the reaction Ti(N(CH3)2)3(Cp)* → Ti(cyclo[CCHCHCHCH])(N(CH3)2)3* + H* on Si-terminated C54-TiSi2(111) precovered with 3.3 N(CH3)2 per nm², 1.82 nm² cell by harmonic transition-state theory on rev-vdW-DF2 (remark: this method missed its lab check on clean surfaces' barriers; the barrier may be far too high, as the top wasn't joined to the reactant; no saddle, as the path falls straight to the products; may be too fast, as any rise to the separated fragments isn't counted) → log10(kf/s⁻¹) at 200 °C -6.2, log10(kf/s⁻¹) at 300 °C -3.0, log10(kf/s⁻¹) at 400 °C -0.7, log10(sr) at 300 °C, with sr the reactive sticking coefficient without blocking by the layer -15.8
reaction HCl* → Cl* + H* on Ru/Si-terminated CsCl-type RuSi(110) precovered with 6.2 P per nm², surface cell area 0.97 nm² by harmonic transition-state theory on optB88-vdW//rev-vdW-DF2 (remark: the same calculation in rev-vdW-DF2 missed its lab check on clean surfaces' barriers) → log10(kf/s⁻¹) at 200 °C 9.6, log10(kf/s⁻¹) at 300 °C 9.9, log10(kf/s⁻¹) at 400 °C 10.1, log10 of the reactive sticking coefficient at 300 °C -1.8
the reaction Al(C2H5)3Cl* → Al(C2H5)3* + Cl* on Al-terminated D023-ZrAl3(110) by harmonic transition-state theory on rev-vdW-DF2 (remark: this method missed its lab check on barriers; only an estimate, as no saddle converged; further bonds break past the saddle) → log10(kf/s⁻¹) at 200 °C 9.9, log10(kf/s⁻¹) at 300 °C 10.4, log10(kf/s⁻¹) at 400 °C 10.9, log10 of the reverse rate coefficient in s⁻¹ per surface site at 300 °C, for unit coverages of the reacting species 7.1
elementary reaction cyclo[CH2CH2CHCHCH2CHCHCH]_ads → cyclo[CH2CH2CHCHCHCHCHCH]_ads + H_ads over Al/Cu-terminated eta2-CuAl(001) (axis setting b < c < a) by harmonic transition-state theory on r2SCAN+rVV10//rev-vdW-DF2 (remark: the same calculation in rev-vdW-DF2 missed its lab check on barriers) → log10(kf/s⁻¹) at 200 °C 5.9, log10(kf/s⁻¹) at 300 °C 7.3, log10(kf/s⁻¹) at 400 °C 8.2, log10 of the reverse rate coefficient in s⁻¹ per surface site at 300 °C, for unit coverages of the reacting species 4.9